optB88-vdW//rev-vdW-DF2 gives the reaction AlH(dmap)* → AlH* + dmap* on Al/Cu-terminated θ-CuAl2(101) (dmap: 1-dimethylamino-2-propoxide) (remark: this method puts whole depositions too far uphill) an energy of reaction with all species adsorbed separately of 0.60 eV.
r²SCAN with half a core hole predicts that an O atom (neighbours Ga at 1.84 Å (which has 4 O), Ga at 1.86 Å (4 O), Zn at 1.99 Å (4 O)) in amorphous GaZnO_x (Ga/Zn = 5/1) (quenched sample no. 4, free of defects, convolved with a 1 eV broadening function, energies calibrated on the observed peak of ZnO) (remark: such values missed their lab check; a learned potential made the glass) has an O K-edge absorption onset at a cross section of 0.25 Mb of 533.08 eV, a center of gravity of the O K-edge absorption from 528 to 548 eV of 539.19 eV, an oxygen K-edge absorption peak energy (1st of 4 peaks) of 535.7 eV, an energy of the 2nd of 4 peaks in the O K-edge XANES of 537.4 eV, an oxygen K-edge NEXAFS peak position (3rd peak out of 4) of 544.1 eV and an O K-edge XANES peak energy (peak 4 of 4) of 546.6 eV.
r2SCAN predicts that a Zn atom (bonded to 4 O; 3.64 Å from the defect) (the higher in coupling of 2 such) at interstitial H (charge -1; as a hydroxyl; nearest metals Ga at 2.4 Å, Ga at 2.6 Å, Ga at 2.6 Å, Zn at 2.7 Å and Zn at 2.8 Å) in a-InGaZnO (In:Ga:Zn = 1:1:4) (remark: such values missed their lab check; a learned potential made the glass; it may ionize in a larger cell; metals trap two of the electrons, and in HSE06 such forms are almost never as stable as charge +1; includes a lasting rearrangement of the glass; the sign means little, as η is near 1) has a zinc-67 quadrupolar coupling C_Q of 27.1 MHz and an electric field gradient asymmetry parameter of 0.92.
HSE06 on r²SCAN geometries gives a Ga atom (bonded to 4 O; to 5 O without the defect; 2.51 Å from the defect) at an O vacancy (charge 0; the missing O was bonded to 3 Ga; nearest metals Ga at 1.4 Å, Ga at 1.7 Å, Ga at 2.5 Å, Ga at 3.3 Å and Ga at 3.4 Å) in amorphous Ga2O3 (remark: such values missed their lab check; a learned potential made the glass) a ⁷¹Ga quadrupolar coupling constant C_Q of 15.0 MHz.
r²SCAN-D4/SMD//B3LYP-D4 gives the aqueous cleavage of the Ge-Si bond of Ge(SiH3)3-SiH3 (a cluster model of SiGe) by OH⁻ with N(CH3)4⁺ (3 further explicit waters, etchant at 1 mol/L, its parts already together, direct path with no adduct) (remark: this method missed its lab check; the change with temperature is unreliable; ωB97M-V's barriers for Ge and SiGe are far above those from measured etch rates) a per-bond log10 TST rate (rate in s⁻¹) for 1 M preassociated etchant at T = 80 °C of -6.2.
PBE0-D3(BJ) on r²SCAN+rVV10 geometries predicts that the reaction B-O + HBr → B-Br + H-O of one molecule with one B-O bond in B/P co-doped amorphous silica (3 B and 2 P per 14 Si, Si28B6P4O75 supercell) (one typical scissile bond of 1.35 Å, first coordination shell of the attacked B: 3 O, of the leaving O: 1 B and 1 Si subtending 142°) (remark: the glass is a bond-switching model) has a calculated band gap Eg at Γ of the pristine host (no molecule present) of 7.81 eV, a calculated Eg (supercell, Γ, pre-reaction complex) of 7.21 eV and a calculated supercell band gap at Γ in the product state of 7.33 eV.
HISS predicts that nitrogen on the silicon site near the Si2N2O/silicon(001) interface (3.9 Å from interface 1 on the Si side) (remark: one site in one model; the same calculation in HSE06 missed its lab check) has an E(0/-1) − EV, with EV of Si of 1.10 eV.
optB88-vdW on rev-vdW-DF2 geometries predicts that an ordered monolayer of the silanetriol C18H40O3Si (O-H* + R-Si(OH)3 → O-Si(OH)2R* + H2O, R = octadecyl) on monoclinic HfO2(001) hydroxylated to 7.6 bridging OH nm⁻² (3.79 molecules/nm², 1 per cell) (remark: this kind of calculation missed its lab check; such changes were mostly too negative; the silanes aren't cross-linked) has a work function shift relative to the uncoated surface, from the vacuum potential step in the absence of band bending of -0.63 eV.
r2SCAN gives a Zn atom (bonded to 4 O; 3.93 Å from the defect) at an O vacancy (charge +2; the missing O was bonded to 1 Ga and 2 Zn; nearest metals Ga at 2.3 Å, Zn at 2.4 Å, Zn at 2.9 Å, Ga at 2.9 Å and Ga at 3.1 Å) in amorphous GaZnO_x (Ga/Zn = 1/1) (remark: such values missed their lab check; a learned potential made the glass) a zinc-67 quadrupolar coupling C_Q of -31.0 MHz and an electric field gradient asymmetry parameter of 0.35.
TASK gives near-interface C_O plus H in an a-SiO2/a-InGaZnO4 stack (in the amorphous InGaZnO4, 2.5 Å away from interface 2) (remark: one site in one model; a metastable level in HSE06; the glass itself may hold the carrier; the passivant doesn't stay bonded at the defect; includes a wider rearrangement of the stack; an unsure charge correction; the same calculation in HSE06 missed its lab check) a trap energy ET − EV for the +7/+6 transition, with respect to the a-InGaZnO4 valence band of 2.23 eV.
RPBE//rev-vdW-DF2 predicts that Hf(CH3O)(MeCp)(CH3) adsorbed on Hf/N-terminated HfN(100) (remark: the same calculation in rev-vdW-DF2 missed its lab check) has a formation energy relative to Hf(s), CH4(g), H2O(g) and H2(g) of 6.61 eV.
r2SCAN predicts that a free-standing 0.64 nm diameter [110] nanowire of Mo3Si in Pm-3n (15 atoms per repeat, as Mo11Si4) has a fraction of bulk bonds broken in the ideal cut (bond cutoff 3.28 Å) of 43 % and a proportion of under-coordinated atoms in the unrelaxed, as-cut geometry of 93 %.
LAK on r²SCAN geometries predicts that an O atom (bonded to 2 In and 2 Zn at 1.97 to 2.11 Å) in amorphous InZnO_x (In/Zn = 2/1) (no defects, quench #7) (remark: such values missed their lab check; a learned potential made the glass; the sign means little, as η is near 1) has a ¹⁷O QCC (C_Q) of -1.44 MHz.
r²SCAN on r²SCAN+rVV10 geometries gives a surface O atom (bonded to Zn, and to W of the adsorbate; 0.2 Å above the adsorbate-free surface's top heavy atom) beside reacted WF6 (split into F5W (on O and Zn) and F (on Zn)) on fluorinated wurtzite ZnO(10-10) with 11.9 F per nm² (coverage 0.75 × 10¹⁴ cm⁻²) (remark: the surface is metastable, as it has a lower form; other products may be lower; less sure, as electrons probably drifted into a level that the hole pulls down) a Bader charge on O in the core-hole state, including the charge of the hole of -0.60 e.
r²SCAN on HSE06 geometries predicts that C on B's site next to a vacancy of B in BN in F-43m (charge 0, spin 1, about Cs symmetry, nucleus: N with 3 B at 1.51 to 1.52 Å, 2.75 Å from the atom with the most spin, mean of 2 alike) has a ¹⁴N NQCC of 1.35 MHz and a Voronoi spin population of the atom of 0.523 electrons.
r²SCAN+rVV10//rev-vdW-DF2 gives SiH3 adsorbed on silicon-terminated TaSi2(10-12) after deposition of 11.8 at./nm² of silicon (slab area 1.53 × 10⁻¹⁴ cm² per cell) (remark: the same calculation in rev-vdW-DF2 missed its lab check on clean surfaces) a formation energy relative to SiH4(g) and H2(g) of -0.99 eV and a ΔΔE_ads vs. clean surface (positive = weaker binding) of -0.01 eV.
PBE0-D3(BJ)/SMD//B3LYP-D4 predicts that the reaction of Si(OH)3-N(SiH3)2 (Si3N4 cluster model) with two HF in water to break the Si–N bond (3 more waters included explicitly, 1 mol dm⁻³ etchant with its components already associated, proceeds associatively) (remark: this method missed its lab check) has a Gibbs free energy of the product complex relative to the separated reactants at 25 °C of -14.8 kJ/mol.
PBEsol ΔSCF on r²SCAN+rVV10 geometries gives an N atom (bonded to 2 C and Hf, and to Al of the surface; one of 3 alike) of intact adsorbed Hf(NEtMe)4 on clean AlN(10-10) surface (coverage 0.59 × 10¹⁴ cm⁻²) (remark: its lab check passed, but had no case like this; partly dissociated, with a bond stretched by over 18%; at best metastable, as a reacted form is lower) an EB(N 1s) (adsorbate-free surface E_vac = 0, calibrated to one experimental line) of 403.49 eV and a N 1s binding energy shift relative to the substrate peak of 2.13 eV.
rev-vdW-DF2 predicts that the reaction ZrCpCl3* + H* → ZrCl3* + CpH* on Si-terminated ZrSi2(021) (axes c < a < b) (remark: the saddle is only one stage's, and another may be higher; DFT didn't follow the whole path) has a Zr–C distance in the transition state, breaking bond of 2.43 Å, a C-H bond length in the transition state (forming bond) of 1.51 Å, a magnitude of the TS imaginary frequency with the slab atoms held fixed of 949 1/cm, a net Bader charge of the adsorbate at the transition state of -0.29 e and a zero-point energy contribution to the forward activation barrier of -0.11 eV.
r²SCAN-D4/SMD//B3LYP-D4 gives aqueous-phase acidic hydrolysis of the silicon–nitrogen bond by H3O⁺ in silicon nitride modeled as the Si(NH2)2(OH)-NHSiH3 cluster (4 additional explicit H₂O, etchant at 1 mol L⁻¹, associative reaction path) (remark: this method missed its lab check; probably overstates the barrier, as another protonated group would leave first; ωB97M-V's Si-N barriers are far below those from measured etch rates) a Gibbs free energy barrier at 25 °C (largest rise from the reactants or any preceding minimum) of 53.6 kJ/mol and a log10 k (Eyring, per bond, k in s⁻¹, 25 °C, 1 M etchant) of 3.4.
r2SCAN gives Mg at the Σ19 (331)[1-10] symmetric tilt grain boundary in fcc Al (one solute atom per 0.87 nm²) (remark: only its sign was checked against measurements) a change in ideal work of separation per segregant atom, Rice-Wang thermodynamic model, segregant at its most favourable site on either fracture surface (negative if embrittling) of -0.26 eV and a work of separation with solute minus that without, per area (solute at the most stable site of either fracture surface) of -0.05 J/m^2.
LAK on r²SCAN geometries predicts that an O atom (bonded to 2 In and 2 Zn; 3.37 Å from the defect) at interstitial H (charge +1; as a hydroxyl; nearest metals In at 2.6 Å, Zn at 2.7 Å, In at 2.7 Å, Ga at 2.7 Å and In at 3.0 Å) in a-InGaZnO (In:Ga:Zn = 2:1:2) (remark: such values missed their lab check; a learned potential made the glass) has a ¹⁷O QCC (C_Q) of -1.00 MHz.
r2SCAN predicts that a freestanding 1.25 nm thick membrane with (0001) surface orientation, made of hexagonal palladium silicide in P-62m, No. 189 (7-atomic-layer slab, Pd/Si-terminated on both sides with an as-cut spacing of 1.75 Å to the next Pd/Si layer, transport along [11-20] at 300 K) (remark: not checked against measurements) has a ballistic Landauer conductance per unit width at μ − EF = -0.2 eV of 4.67 G₀/nm, a ballistic Landauer conductance per unit width at μ − EF = -0.1 eV of 4.22 G₀/nm, a ballistic Landauer conductance per unit width at μ − EF = +0.1 eV of 4.38 G₀/nm and a ballistic Landauer conductance per unit width at μ − EF = +0.2 eV of 5.02 G₀/nm.
r²SCAN+rVV10 on r²SCAN geometries gives an extra Ag atom in amorphous Zr2Al2O7 (charge 0, mean over cells' lowest sites) (remark: not checked against measurements; a learned potential made the glass; charge or spin leaves the guest in some cells) a dissolution energy relative to bulk Ag of 2.81 eV and a solution energy relative to a free Ag atom of -0.36 eV.
ωB97M-V//ωB97X-D3(BJ) predicts that the gas-phase abstraction by O from Rh(N,N'-dimethylacetamidinate)(CO)2, giving Rh(CH3NC(CH3)NCH2)(CO)2 + OH (Me-amd: N,N'-dimethylacetamidinate) (remark: this method missed its lab check on activation energies) has an enthalpy of activation at 298 K (triplet pathway, from separated reactants) of -47.4 kJ/mol.
HSE06 on r²SCAN geometries gives an O atom (bonded to 2 Ga and 2 Zn; 3.69 Å from the defect) at an O vacancy holding one H (charge -1; as H on metal; the missing O was bonded to 1 Ga and 2 Zn; nearest metals Zn at 1.4 Å, Ga at 1.6 Å, Zn at 2.3 Å, Zn at 3.2 Å and Zn at 3.3 Å) in amorphous GaZnO_x (Ga/Zn = 1/2) (remark: such values missed their lab check; a learned potential made the glass; metals trap two of the electrons, and in HSE06 such forms are almost never as stable as charge +1) a ¹⁷O QCC (C_Q) of 2.32 MHz.
PBE0-D3(BJ)//ωB97X-D3(BJ) gives an intermediate of the gas-phase ligand exchange TaCp(CO)4 + AlCl3 → TaCl(CO)4 + AlCpCl2 (in the singlet state, with the new bonds and those yet to be cleaved) (remark: not checked against measurements) a ΔH_298 with respect to the isolated reactants of 4.5 kJ/mol.
rev-vdW-DF2 predicts that an ordered monolayer of the thiol C18H38S (R-SH → RS* + ½ H2, R = octadecyl) on unmodified titanium (0001) (4.49 molecules/nm², 1 per cell) (remark: not checked against measurements; r2SCAN+rVV10's magnetism here may be an artefact; without spin, though the layer may be magnetic) has an energy of reaction per attached molecule starting from the unfunctionalised substrate and the gas (negative if downhill) of -4.19 eV and a ΔE_rxn per unit area (vs uncoated surface + gas, negative if exothermic) of -18.8 eV/nm².
HSE06 on r²SCAN+rVV10 geometries gives bilayer CaCl2 in the CdI2 structure, parallel, AbC AbC stacked (site order: bottom to top, uppercase = anion) (remark: not checked against measurements) a highest valence-band energy minus the top-side vacuum energy, at 0.19 of the way from the Γ point to the K point of -8.994 eV, a share of the VBM partial charge density in layer 1 from the bottom of 50 %, a share of the VBM partial charge density in layer 2 from the bottom of 50 %, an E_CBM(M) − E_vac (top side) of -1.900 eV, a share of the CBM partial charge density in layer 1 from the bottom of 50 % and a share of the CBM partial charge density in layer 2 from the bottom of 50 %.
RPBE//rev-vdW-DF2 gives the reaction RuCl2(CO)3* → RuCl(CO)3* + Cl* on Ru(0001) precovered with 3.9 Cl per nm² (1.02 nm² cell) (remark: any barrier to entering the layer is left out) an apparent activation barrier, referenced to the gas-phase reactant of -1.33 eV.
HSE06 on r²SCAN geometries predicts that a Ga atom (bonded to 5 O; 2.63 Å from the defect) at an O vacancy holding one H (charge -1; as H on metal; the missing O was bonded to 1 In and 2 Ga; nearest metals Ga at 1.6 Å, In at 1.7 Å, Ga at 2.2 Å, Ga at 3.3 Å and In at 3.4 Å) in amorphous In-Ga oxide (In:Ga = 1:5) (remark: such values missed their lab check; a learned potential made the glass; metals trap two of the electrons, and in HSE06 such forms are almost never as stable as charge +1; includes a lasting rearrangement of the glass) has a ⁷¹Ga quadrupolar coupling constant C_Q of 16.1 MHz.
RPBE on rescaled r²SCAN geometries predicts that an added oxygen atom in amorphous Ta39Al14N47 (in one cell, at the most stable site, with nearby atoms Al 1.74, Ta 2.12, Ta 2.16 Å away, without zero-point energy) (remark: not checked against measurements; a most stable site has a host atom moved to another place, and a lower one may have been missed; a learned potential made the glass) has an incorporation energy per atom at the most stable site (triplet O2 gas reference) of -4.04 eV.